crystal & symmetry & method & result \\
\hline
In3AlSb4 & I-42m & r2SCAN+rVV10 & In RMS displacement per axis at 298 K 0.123 Å; Al RMS displacement per axis at 298 K 0.115 Å; Sb RMS displacement per axis at 298 K 0.112 Å \\
SrIr$_{2}$P$_{2}$ & No. 154 & r²SCAN & Sr RMS displacement per axis at 298 K 0.083 Å; Ir RMS displacement per axis at 298 K 0.064 Å; P RMS displacement per axis at 298 K 0.068 Å \\
Bi$_{2}$(SeO$_{3}$)$_{3}$ & No. 14 & r²SCAN & Bi RMS displacement per axis at 298 K 0.104 Å; Se RMS displacement per axis at 298 K 0.103 Å; O RMS displacement per axis at 298 K 0.126 Å \\
Cs2RbIrCl6 & Fm-3m & r2SCAN+rVV10 & Cs RMS displacement per axis at 298 K 0.195 Å; Rb RMS displacement per axis at 298 K 0.133 Å; Ir RMS displacement per axis at 298 K 0.116 Å; Cl RMS displacement per axis at 298 K 0.250 Å \\
fluorite CdF$_{2}$ & No. 225 & r²SCAN & Cd RMS displacement per axis at 298 K 0.083 Å; F RMS displacement per axis at 298 K 0.103 Å \\
Fe4TeSe3 & Amm2 & r2SCAN+rVV10 & Fe RMS displacement per axis at 298 K 0.113 Å; Te RMS displacement per axis at 298 K 0.111 Å; Se RMS displacement per axis at 298 K 0.114 Å \\
Bi$_{3}$InS$_{6}$ & No. 36 & r2SCAN+rVV10 & Bi RMS displacement per axis at 298 K 0.143 Å; In RMS displacement per axis at 298 K 0.119 Å; S RMS displacement per axis at 298 K 0.112 Å \\
Sr$_{2}$CdAs$_{2}$ & No. 36 & r2SCAN+rVV10 & Sr RMS displacement per axis at 298 K 0.108 Å; Cd RMS displacement per axis at 298 K 0.107 Å; As RMS displacement per axis at 298 K 0.100 Å \\
Mg$_{3}$MnNi$_{2}$ & No. 227 & r²SCAN & Mg RMS displacement per axis at 298 K 0.093 Å; Mn RMS displacement per axis at 298 K 0.077 Å; Ni RMS displacement per axis at 298 K 0.080 Å \\
Ba2SrO3 & Fddd & r²SCAN & Ba RMS displacement per axis at 298 K 0.093 Å; Sr RMS displacement per axis at 298 K 0.088 Å; O RMS displacement per axis at 298 K 0.107 Å \\
Mn$_{6}$FeCo & No. 123 & r²SCAN & Mn RMS displacement per axis at 298 K 0.073 Å; Fe RMS displacement per axis at 298 K 0.067 Å; Co RMS displacement per axis at 298 K 0.067 Å \\
La$_{2}$TeS$_{2}$ & No. 164 & r2SCAN+rVV10 & La RMS displacement per axis at 298 K 0.094 Å; Te RMS displacement per axis at 298 K 0.099 Å; S RMS displacement per axis at 298 K 0.099 Å \\